DFT results

* zinc-blende GaAs (F-43m), S on As's site next to a vacancy of Ga, charge -2, atom: S with 3 Ga at 2.37 Å, part of the defect: PBEsol ΔSCF on r2SCAN geometries (remark: such values missed their lab check, which had only other elements; one k-point can split like atoms by about 0.3 eV) S 2p BE shift referenced to the sulfur-on-arsenic defect with charge +1 -1.15 eV